Q: What does DFT-PBEsol give for Hf2Al4C5 (R-3m)?
A: The shear modulus is 133 GPa and the Young's modulus is 326 GPa.

Task: estimate the r²SCAN+rVV10 result for rubidium antimonide (RbSb) (P2_1/c).
Answer: net moment 0.00 μB/atom